First-principles data

Mg3Rh3Bi in R-3m, rhombohedral; r2SCAN; E_form: -0.42 eV per atom
BaEuMnS3 in Cmcm, orthorhombic; r2SCAN+rVV10; E_form: -2.00 eV per atom
BaMg10Al2 in Fmmm, orthorhombic; r2SCAN; E_form: -0.07 eV per atom
CsBiSnBr6 in P312; r2SCAN+rVV10; E_form: -1.08 eV per atom
Li2MoSiN4 in I-4, tetragonal; r2SCAN; E_form: -0.88 eV per atom
Tl2SnGeBr6 in P2_1/c, monoclinic; r2SCAN+rVV10; E_form: -0.80 eV per atom
La3PdPt2 in R-3c, rhombohedral; r2SCAN; E_form: -1.08 eV per atom
RhPt3Zn in Cmcm, orthorhombic; r2SCAN; E_form: -0.27 eV per atom
ZrPd2Zn3 in P6/mmm, hexagonal; r2SCAN; E_form: -0.53 eV per atom
CsHgAsS3 in P2_1/c, monoclinic; r2SCAN+rVV10; E_form: -0.64 eV per atom
Ir4Si5 in P-4c2, tetragonal; r2SCAN; E_form: -0.68 eV per atom
In4SbSe3 in I4/mmm; r2SCAN+rVV10; E_form: -0.48 eV per atom
C15H14N2O2 in P-1, triclinic; r2SCAN+rVV10; E_form: -0.10 eV per atom
YCo2Zn9 in I4_1/amd, tetragonal; r2SCAN; E_form: -0.17 eV per atom
Ca2LaZn9 in R-3m, rhombohedral; r2SCAN; E_form: -0.32 eV per atom
BaCdSb2 in I4/mmm, tetragonal; r2SCAN+rVV10; E_form: -0.76 eV per atom
YHf3Pd12 in P4/mmm, tetragonal; r2SCAN; E_form: -0.90 eV per atom
Y6AgIn3 in P2_1/m, monoclinic; r2SCAN; E_form: -0.42 eV per atom
Sr2Sb in P4/nmm, tetragonal; r2SCAN+rVV10; E_form: -1.02 eV per atom
TaRh5Zn4 in P4/mmm, tetragonal; r2SCAN; E_form: -0.51 eV per atom
Mg6IrGa2 in P-62m, hexagonal; r2SCAN; E_form: -0.25 eV per atom
SrIr in P6_3/mmc, hexagonal; r2SCAN; E_form: -0.36 eV per atom
Zr4CuGe in P4/mcc, tetragonal; r2SCAN; E_form: -0.43 eV per atom
Ta3Nb3Sb2 in Pmm2, orthorhombic; r2SCAN; E_form: -0.26 eV per atom
Sr2Am(PO4)2 in R-3m, rhombohedral; r2SCAN; E_form: -3.06 eV per atom
CaZrZn in I4/mmm, tetragonal; r2SCAN; E_form: -0.11 eV per atom
Cs2SiBr6 in Fm-3m; r2SCAN+rVV10; E_form: -1.40 eV per atom
Ba2Ti6O11N2 in Cm, monoclinic; r2SCAN; E_form: -3.10 eV per atom
AmCl4 in P-1; r2SCAN+rVV10; E_form: -1.90 eV per atom
Ta5Nb2Ni6 in R-3m, rhombohedral; r2SCAN; E_form: -0.26 eV per atom
NaNi(SO4)2 in P-3, trigonal; r2SCAN+U; E_form: -1.52 eV per atom
NbVC2 in R-3m, rhombohedral; r2SCAN; E_form: -0.54 eV per atom